Computed values

PBEsol predicts that GeKP (space group R3m, rhombohedral) has a ΔEf of -0.3 eV per atom. optB88-vdW predicts that CuMgY2 (space group P4/mmm, tetragonal) has a ΔEf of -0.2 eV per atom. r2SCAN+rVV10 gives CuNi6Ta (space group P-6m2, hexagonal) a ΔEf of -0.1 eV per atom. AM05 gives InNi4Sb (space group C2/m, monoclinic) (remark: doubtful: it includes the strain energy of another functional's geometry) a ΔEf of -0.1 eV per atom.